We ran r²SCAN on intermetallic Mg3IrPd2In3 (space group P-62m) and found that its magnitude of the Ir quadrupole coupling constant is 288 MHz and its Ir NQR frequency ν_NQR (highest line) is 144 MHz. We ran r2SCAN+rVV10 on EuAuSb (space group P63/mmc) and found that its magnitude of the Au quadrupole coupling constant is 456 MHz and its Au NQR frequency ν_NQR (highest line) is 228 MHz. We ran r²SCAN on intermetallic LaAu3In7 (space group R-3c) and found that its magnitude of the Au quadrupole coupling constant is 120 MHz and its Au NQR frequency ν_NQR (highest line) is 61.7 MHz. We ran r²SCAN on rubidium actinium mercury oxide (RbAcHgO3) (space group P2_1/m) and found that its magnitude of the Hg quadrupole coupling constant is 726 MHz and its Hg NQR frequency ν_NQR (highest line) is 363 MHz. When intermetallic CoIrPt14 (space group Amm2) is calculated with r²SCAN, the magnitude of the Ir quadrupole coupling constant is 49.8 MHz and the Ir NQR frequency ν_NQR (highest line) is 27.5 MHz. We ran r²SCAN on strontium palladium platinum antimonide (Sr2PdPt4Sb3) (space group P-4m2) and found that its magnitude of the Pd quadrupole coupling constant is 8.68 MHz and its Pd NQR frequency ν_NQR (highest line) is 2.61 MHz. We ran r²SCAN on SrIrSi3 (space group I4mm) and found that its magnitude of the Ir quadrupole coupling constant is 107 MHz and its Ir NQR frequency ν_NQR (highest line) is 53.4 MHz. When ZrRu3B2 (space group P6/mmm) is calculated with r²SCAN, the magnitude of the Ru quadrupole coupling constant is 78.5 MHz, the Ru NQR frequency ν_NQR (highest line) is 22.2 MHz, the electric field gradient V_zz at B is -0.23 ×10²¹ V/m², the EFG asymmetry parameter η at the B site is 0.01, the magnitude of the B quadrupole coupling constant is 0.224 MHz and the B NQR frequency ν_NQR (highest line) is 0.112 MHz. When SrIrGaSn (space group R3m) is calculated with r²SCAN, the magnitude of the Ir quadrupole coupling constant is 362 MHz and the Ir NQR frequency ν_NQR (highest line) is 181 MHz. When intermetallic HfPd6Au (space group P4/mmm) is calculated with r²SCAN, the magnitude of the Au quadrupole coupling constant is 22.4 MHz and the Au NQR frequency ν_NQR (highest line) is 11.2 MHz. We ran r²SCAN on magnesium rhodium iridium oxide (MgRh2IrO6) (space group R3) and found that its magnitude of the Ir quadrupole coupling constant is 626 MHz and its Ir NQR frequency ν_NQR (highest line) is 313 MHz. When intermetallic Ta3Nb2Au (space group P4/mmm) is calculated with r²SCAN, the magnitude of the Au quadrupole coupling constant is 227 MHz and the Au NQR frequency ν_NQR (highest line) is 114 MHz. When intermetallic Sc8PdAu2 (space group C2/m) is calculated with r²SCAN, the magnitude of the Au quadrupole coupling constant is 246 MHz and the Au NQR frequency ν_NQR (highest line) is 125 MHz. When Zr4Rh3Ir (space group I4/mmm) is calculated with r²SCAN, the magnitude of the Ir quadrupole coupling constant is 32.0 MHz and the Ir NQR frequency ν_NQR (highest line) is 16.0 MHz. When intermetallic BaMgCuGa (space group R3m) is calculated with r²SCAN, the magnitude of the Mg quadrupole coupling constant is 15.1 MHz, the Mg NQR frequency ν_NQR (highest line) is 4.53 MHz, the electric field gradient V_zz at Cu is 5.65 ×10²¹ V/m², the EFG asymmetry parameter η at the Cu site is 0.00, the magnitude of the Cu quadrupole coupling constant is 30.1 MHz and the Cu NQR frequency ν_NQR (highest line) is 15.0 MHz. We ran r²SCAN on intermetallic Ca12AuZn6 (space group Im-3) and found that its magnitude of the Zn quadrupole coupling constant is 10.4 MHz and its Zn NQR frequency ν_NQR (highest line) is 2.76 MHz.